[DFT (PBE)] tetragonal Sr₂HfZrO₆ (P4/m): cell volume per atom = 14.1 Å³ per atom
[r2SCAN meta-GGA] B2 VFe (remark: doubtful): elastic stiffness c12 = 48.87 GPa, elastic stiffness c44 = 101.2 GPa, largest local magnetic moment (spin contribution) = 2.367 μB, Poisson's ratio νH in the Hill approximation = 0.162, polycrystalline longitudinal sound velocity = 5.954 km/s, polycrystalline shear wave velocity = 3.781 km/s; vs measured: ordered moment = 1.14 μB (CsCl type, ordered, for Fe, approximate, derived from sublattice moments of 80% ordered sample)
[SevenNet-l3i5 (machine-learned potential)] VAl (P4/mmm): lowest zone-center optical phonon frequency (negative if imaginary) = 236.3 cm-1
[DFT (PBE)] rhombohedral ScInO₃ (R3c): effective mass of electrons = 0.40 m0
[DFT (PBEsol)] monoclinic Pd₂Ni₂GeSi₃ (Pm), +1% (001) biaxial strain: calculated bandgap energy = 0.00 eV
[HSE06 hybrid DFT] trigonal ScB₂N₃ (P3m1), at the lattice parameters of AlB₂N₃: calculated bandgap energy = 2.60 eV
[PET-OMat-S (machine-learned potential)] tetragonal ordered Sn₀.₂₅Si₀.₇₅ (P-4m2), uniaxial [110] strain of +2.25%, laterally clamped: elastic strain energy = 4.186 meV/atom, axial stress under uniaxial loading (tensile positive) = 2.485 GPa
[LAK] tetragonal HfSnSi₂O₈ (I-4m2): effective mass of electrons = 0.44 m0
[revPBE] WTiO4 (Cmmm), -2% biaxial strain in the (010) plane: cell volume per atom = 10.8 Å³ per atom
[r2SCAN meta-GGA] KNa3Ga6 (I4mm), at 4.5 GPa: a = 5.791 Å, cell parameter along the c axis = 12.89 Å, volumetric mass density = 4.044 g/cm^3, average nearest-neighbor distance = 2.661 Å, smallest first-neighbour distance of sodium = 2.850 Å, longest Na bond length in the first coordination shell = 3.491 Å
[DFT (PBE)] Na2CoSiO4 (C2/m): formation energy per atom = -1.76 eV/atom
[DFT (PBE)] ZrSiC2 (R3m), +4.5% biaxial strain in the (0001) plane: elastic strain energy = 46.17 meV/atom, average in-plane stress (tensile positive) = 11.32 GPa
[MS2] trigonal InGaPSb (P3m1): N(E) within ~0.2 eV of EF = 0.130 states/eV per atom
[DFT (PBEsol)] hexagonal Rh₂Al₅ (P6₃/mmc), +1.5% (10-10) biaxial strain: N(E) within ~0.4 eV of EF = 0.179 states/eV per atom, elastic strain energy = 5.712 meV/atom, average in-plane stress (tensile positive) = 4.018 GPa
[DFT (PBE)] In2GaAlO6 (Cm) (remark: doubtful): directionally averaged hole effective mass (harmonic mean) = 0.799 m0
[DFT (PBEsol)] tetragonal Hf₂TiSiO₈ (I-4m2), applied [110]–[001] shear of +2.4%: average nearest-neighbor distance = 1.778 Å, smallest first-neighbour distance of hafnium = 2.062 Å, longest Hf bond length in the first coordination shell = 2.344 Å
[PET-OMat-S (machine-learned potential)] cubic Pb₃ZnTaP₄ (P-43m), at a pressure of 8 GPa: cell volume per atom = 24.8 Å³ per atom
[DFT-LDA] tetragonal Th₃Si₂ (P4/mbm), at the lattice parameters of Th₃Ge₂: N(E) within ~0.2 eV of EF = 0.872 states/eV per atom
[DFT (PBEsol)] PtPd2NiSi4 (Pm), -1% uniaxial strain along [100]: a = 5.393 Å, unit-cell parameter b = 3.503 Å, cell parameter along the c axis = 5.897 Å, volumetric mass density = 8.628 g/cm^3, average nearest-neighbor distance = 2.371 Å, smallest first-neighbour distance of palladium = 2.398 Å
[PW91] orthorhombic MnCoPd₃Fe₃ (Pmm2): N(E) within ~0.2 eV of EF = 0.892 states/eV per atom, electron spin polarization in an energy window around EF = -65.82 %, largest local magnetic moment (spin contribution) = 3.681 μB
[SCAN] SrCaO2 (R-3m): directionally averaged hole effective mass (harmonic mean) = 0.898 m0
[DFT (PBE)] Sc₂SeTe₂, free-standing 2D crystal, uniaxial strain εyy = +3%, y in-plane and ⊥ shortest lattice vector: average nearest-neighbor distance = 2.798 Å, separation of the outermost nuclei along the surface normal = 6.624 Å, smallest first-neighbour distance of selenium = 2.645 Å, longest Se bond length in the first coordination shell = 2.666 Å, in-plane lateral strain = -0.655 %
[PBE+U] Sr2CoAlO5 (Ima2): magnetic moment = 0.00 μ_B/atom
[PBE+D3(BJ)] trigonal Al₄TeSe₂S (P3m1), at the lattice parameters of Ga₄TeSe₂S: calculated direct band gap = 1.289 eV